{"compound": "LiZn3(0001) slab", "space_group": "P63/mmc", "system": "t_film = 6.4 Å", "method": "DFT-PBEsol", "N(E) within ~0.2 eV of EF [states/eV per atom]": 0.379}
{"compound": "Al4P2AsSb(11-20) slab", "space_group": "R3m", "system": "t_film = 6.0 Å", "method": "HSEsol", "remark": "doubtful: the step to a band edge, which was taken from another method's bands, may not hold here", "calculated bandgap [eV]": 0.6}
{"compound": "Al3InN4", "space_group": "Cm", "system": "(010) surface, 4.8 Å film", "method": "DFT-HSE06", "E_vac − E_VBM [eV]": 5.9}
{"compound": "CsY", "system": "(10-10) film, approximately 8 Å thick", "method": "DFT (LDA)", "N(E) within ~0.2 eV of EF [states/eV per atom]": 1.760}
{"compound": "TaW3Ag", "space_group": "Cm", "method": "DFT-PBEsol", "V/N [Å³/atom]": 16}
{"compound": "SrCaCrReO6", "space_group": "F-43m", "method": "PBE+U", "remark": "doubtful", "magnetic moment [Bohr magnetons per atom]": 0.1}
{"compound": "ordered Ga0.5In1.5O3", "space_group": "R3", "method": "vdW-DF-cx", "heat of formation [eV/atom]": -1.8}
{"compound": "PtAuSn8", "system": "(010) film, thickness ≈ 12 Å, indices referred to the ordered cell", "method": "DFT-PBE", "vacuum work function [eV]": 4.0}
{"compound": "Al7P2As5", "space_group": "R3m", "system": "substitutional Be impurity at the Al site (site 1 of 7), 1 of 21 replaced", "method": "SCAN", "remark": "doubtful: it includes the strain energy of another functional's geometry", "substitution energy E_sub [eV]": 1.7}
{"compound": "VSi3C4", "space_group": "P3m1", "system": "substitutional N impurity at the C site (site 4 of 4), 1 of 16 replaced", "method": "DFT-PBE", "substitution energy E_sub [eV]": -1.2}
{"compound": "C54 TiSi2", "system": "substitutional Nb impurity at the Ti site, 8.33% Nb doping", "method": "DFT-PBEsol", "N(E) within ~0.4 eV of EF [states/eV per atom]": 0.334}
{"compound": "BiSb3Se3Te3", "space_group": "Cm", "system": "neutral Se vacancy (site 3 of 3), 30-atom cell, from the pure elements", "method": "PET-OMat-S+D3(BJ) (machine-learned potential)", "defect formation enthalpy ΔHf [eV]": 2.0}